L11 CoPt [R-3m] by PET-OMat-S (machine-learned potential) → energy relative to the CsCl type structure -107.5 meV/atom
L10 NiZn [P4/mmm, tetragonal] by MACE-MPA-0 (machine-learned potential) → energy relative to the CsCl type structure -4.11 meV/atom
GaBi intermetallic [R3̄m, rhombohedral] by PBE (remark: doubtful) → energy relative to the CsCl type structure 35.35 meV/atom
CoAl intermetallic [R3̄m, rhombohedral] by r2SCAN (remark: doubtful: it includes the strain energy of another functional's geometry) → energy relative to the CsCl type structure 373.2 meV/atom